{"formula": "BeCu2Mn", "sg": "P4/mmm, no. 123", "xc": "r2SCAN", "net spin moment [μ_B/atom]": 0.00}
{"formula": "WZ gallium arsenide", "xc": "r2SCAN", "net spin moment [μ_B/atom]": 0.00}
{"formula": "AlTaOs2", "sg": "Fm-3m, no. 225", "xc": "r2SCAN", "net spin moment [μ_B/atom]": 0.00}
{"formula": "PtPb7I16", "sg": "P-1, no. 2", "xc": "rev-vdW-DF2", "net spin moment [μ_B/atom]": 0.00}
{"formula": "Y7Sn3C2", "sg": "I4/mmm", "xc": "r2SCAN", "net spin moment [μ_B/atom]": 0.00}
{"formula": "NpYK2O6", "sg": "Fm-3m, no. 225", "xc": "r2SCAN", "net spin moment [μ_B/atom]": 0.00}
{"formula": "diaspore (AlO(OH))", "sg": "Pnma", "xc": "r2SCAN+rVV10", "net spin moment [μ_B/atom]": 0.00}
{"formula": "GaPtMg", "sg": "Pnma, no. 62", "xc": "r2SCAN", "net spin moment [μ_B/atom]": 0.00}
{"formula": "calcite lutetium borate", "sg": "R-3c, no. 167", "xc": "r2SCAN", "net spin moment [μ_B/atom]": 0.00}
{"formula": "Na4MgMo3O12", "sg": "Ia-3", "xc": "r2SCAN", "net spin moment [μ_B/atom]": 0.00}
{"formula": "copper germanium sulfide", "sg": "Imm2, no. 44", "xc": "r2SCAN", "net spin moment [μ_B/atom]": 0.00}
{"formula": "GaInSeS2", "sg": "Cmc21, no. 36", "xc": "HSE06+D3", "net spin moment [μ_B/atom]": 0.00}
{"formula": "IrTiGe", "sg": "Pnma, no. 62", "xc": "r2SCAN", "net spin moment [μ_B/atom]": 0.00}
{"formula": "PtCu8", "sg": "I4/mmm", "xc": "r2SCAN", "net spin moment [μ_B/atom]": 0.00}
{"formula": "LiOH·H2O", "sg": "C2/m, no. 12", "xc": "r2SCAN", "net spin moment [μ_B/atom]": 0.00}
{"formula": "PdLi6K2", "sg": "P-3m1, no. 164", "xc": "r2SCAN", "net spin moment [μ_B/atom]": 0.00}
{"formula": "Rb3MoO5H", "sg": "C2, no. 5", "xc": "r2SCAN", "net spin moment [μ_B/atom]": 0.00}
{"formula": "cotunnite-type strontium chloride", "xc": "r2SCAN+rVV10", "net spin moment [μ_B/atom]": 0.00}
{"formula": "Cu3CdZnIn", "sg": "P63mc", "xc": "r2SCAN", "net spin moment [μ_B/atom]": 0.00}
{"formula": "PbCl2F2", "sg": "I4/mmm, no. 139", "xc": "r2SCAN+rVV10", "net spin moment [μ_B/atom]": 0.00}
{"formula": "Mg2GeS4", "sg": "Fd-3m, no. 227", "xc": "r2SCAN", "net spin moment [μ_B/atom]": 0.00}
{"formula": "NbLiB2O6", "sg": "P21, no. 4", "xc": "r2SCAN", "net spin moment [μ_B/atom]": 0.00}
{"formula": "SnTlBr3", "sg": "Cmcm, no. 63", "xc": "r2SCAN+rVV10", "net spin moment [μ_B/atom]": 0.00}
{"formula": "Sr2Al2O5", "sg": "Ima2", "xc": "r2SCAN", "net spin moment [μ_B/atom]": 0.00}